Calculated properties

At the HSE06 hybrid DFT level, the (11-20) surface of RhTe6Br3 [R-3c] (ending in Br over Te2Br2, from the bulk band edges) shows an ionisation energy of 6.34 eV.